Computed values

reaction SiH₂I₂* → SiHI₂* + H* on Si-terminated PtSi(011) (axes b < a < c) precovered with 6.3 I per nm², 1.58 nm² cell by rev-vdW-DF2 (remark: this method missed its lab check on clean surfaces' barriers; the surface itself rearranges) → activation barrier from the adsorbed reactant 1.86 eV, reverse activation barrier from the separately adsorbed products 1.14 eV